Calculated properties

Q: What does mBEEF give for Al₅P₃As₂(010) surface (Cm) (7.8 Å film)?
A: The valence band maximum below the vacuum level is 6.1 eV.

Task: estimate the HSE06 hybrid DFT result for SnGe₃(010) surface (Imm2) (13.7 Å film, hydrogen-capped) (remark: doubtful).
Answer: calculated direct band gap 0.214 eV